bcc-W Σ11[1$\bar{1}$0](113) STGB with Si impurities, substituting for W, 1.0 solute atoms per nm² by r²SCAN → shortest Si-W contact 2.50 Å, Bader partial charge on the Si solute -0.52 e, Δδ$_n$ (normal expansion, relative to clean GB) -0.04 Å